{"compound": "Sr3Hf2O7", "space_group": "Ccce", "system": "P substituting for O (site 2 of 3), 1 in 14", "method": "HSE", "remark": "doubtful: it includes the strain energy of another functional's geometry", "substitution energy [eV]": 6.52}
{"compound": "Zn2Mg2SrGe2", "space_group": "R-3m", "system": "In on the Ge site (In(Ge)), 1 out of 8", "method": "GGA-PBEsol", "substitution energy [eV]": 0.10}
{"compound": "PbBi2CdO6", "space_group": "R3", "system": "F on the O site (F(O)) (site 1 of 2), 1 out of 24", "method": "r2SCAN+rVV10", "remark": "doubtful: it includes the strain energy of another functional's geometry", "substitution energy [eV]": -0.97}
{"compound": "MgZrRh", "space_group": "Pnma", "system": "Ir substituting for Rh, 1 in 8", "method": "r²SCAN", "substitution energy [eV]": -0.34}
{"compound": "CuMoTiZr", "space_group": "F-43m", "system": "Ta on the Ti site (Ta(Ti)), 1 out of 8", "method": "optB86b-vdW", "remark": "doubtful: it includes the strain energy of another functional's geometry", "substitution energy [eV]": 0.31}
{"compound": "Ga2SeTe2", "space_group": "Cc", "system": "As on the Se site (As(Se)), 1 out of 6", "method": "HSE", "remark": "doubtful: it includes the strain energy of another functional's geometry", "substitution energy [eV]": 1.54}
{"compound": "zinc-blende GaSb", "system": "Pt on the Ga site (Pt(Ga)), 1 out of 16", "method": "BEEF-vdW", "remark": "doubtful", "substitution energy [eV]": 0.46}
{"compound": "TaMo2TiSi4", "space_group": "Pmm2", "system": "W on the Mo site (W(Mo)) (next to 2 Mo, 6 Si and 4 Ta), 1 out of 8", "method": "PET-MAD-S 1.6 (machine-learned potential)", "substitution energy [eV]": 0.40}
{"compound": "RhCrAs", "space_group": "P31m", "system": "Mo on the Cr site (Mo(Cr)), 1 out of 9", "method": "r²SCAN", "remark": "not the ground state", "substitution energy [eV]": 0.82}
{"compound": "Hg4S3Se", "space_group": "P3m1", "system": "Cl on the Se site (Cl(Se)) (site 2 of 2), 1 out of 6", "method": "r2SCAN+D3(BJ)", "remark": "doubtful", "substitution energy [eV]": -0.43}
{"compound": "tetragonal LaVO4", "space_group": "I41/amd", "system": "Sr substituting for La, 1 in 6", "method": "GGA-PBEsol", "substitution energy [eV]": 4.18}
{"compound": "IrTa", "space_group": "Pmma", "system": "Ti on the Ir site (Ti(Ir)) (site 1 of 2), 1 out of 12", "method": "OFR2", "substitution energy [eV]": 1.38}
{"compound": "Sc6As2Te3Se", "space_group": "P-1", "system": "Cl on the Te site (Cl(Te)) (site 1 of 2), 1 out of 9", "method": "DFT-LDA", "remark": "doubtful: it includes the strain energy of another functional's geometry", "substitution energy [eV]": -0.35}
{"compound": "In3AlPAs3", "space_group": "Pm", "system": "Sn substituting for Al, 1 in 4", "method": "r2SCAN+rVV10+SOC", "remark": "doubtful: it includes the strain energy of another functional's geometry", "substitution energy [eV]": 1.62}
{"compound": "Ni3Ti-type Pt3Ti", "system": "Cd on the Pt site (Cd(Pt)) (site 1 of 2), 1 out of 24", "method": "PET-OMat-S (machine-learned potential)", "substitution energy [eV]": 1.34}
{"compound": "ZrPdIn5", "space_group": "P4/mmm", "system": "Cu substituting for Pd, 1 in 4", "method": "r²SCAN", "substitution energy [eV]": 1.55}